DFT results

When an M-phase (P21/c) HfO2 (011) film with 8 layers of metal ions and vacuum on both sides (with 3 NH3 taken up on each face per 37 Å² cell) is calculated with r2SCAN+rVV10 (remark: not checked against measurements; sensitive to the arrangement of H), the mean Bader charge of the cations in cation layer 1 from the higher-vacuum-level face is 2.62 e, the mean Bader charge of the cations in cation layer 2 from the higher-vacuum-level face is 2.64 e, the mean Bader charge of the cations in cation layer 3 from the higher-vacuum-level face is 2.65 e, the mean Bader charge of the cations in cation layer 4 from the higher-vacuum-level face is 2.65 e, the mean Bader charge of the cations in cation layer 5 from the higher-vacuum-level face is 2.65 e and the mean Bader charge of the cations in cation layer 6 from the higher-vacuum-level face is 2.65 e.
We ran r2SCAN+rVV10 on a free-standing (001) film of 4 cation layers cut from polar orthorhombic (Pca21) ZrO2 (polar axis c, with 2 H2O taken up on each face and 1 × (H⁺ taken off on the positive face and H⁺ added on the negative face) per 27 Å² cell) (remark: not checked against measurements) and found that its mean cation Bader charge QB in cation layer 1 from the positively polarised surface is 2.69 e, its mean cation Bader charge QB in cation layer 2 from the positively polarised surface is 2.68 e, its mean cation Bader charge QB in cation layer 3 from the positively polarised surface is 2.68 e and its mean cation Bader charge QB in cation layer 4 from the positively polarised surface is 2.69 e.
When an M-phase (P21/c) Hf0.5Zr0.5O2 (110) film with 5 layers of metal ions and vacuum on both sides (Hf and Zr in alternate planes, bare) is calculated with r2SCAN+rVV10 (remark: not checked against measurements), the mean Bader charge of the cations in cation layer 1 from the higher-vacuum-level face is 2.57 e, the mean Bader charge of the cations in cation layer 2 from the higher-vacuum-level face is 2.65 e, the mean Bader charge of the cations in cation layer 3 from the higher-vacuum-level face is 2.66 e, the mean Bader charge of the cations in cation layer 4 from the higher-vacuum-level face is 2.64 e and the mean Bader charge of the cations in cation layer 5 from the higher-vacuum-level face is 2.59 e.